[r2SCAN+rVV10] (001) NiCsAs surface (P4/nmm): vacuum work function = 2.25 eV
[r2SCAN meta-GGA] SrPtZn (Cmcm), (130) surface: vacuum work function = 2.98 eV
[r2SCAN meta-GGA] (20-21) Nb4SiC2 surface (P63/mmc): vacuum work function = 3.88 eV
[r2SCAN+rVV10] CdSn2As2 (R-3m), (01-18) surface: vacuum work function = 4.33 eV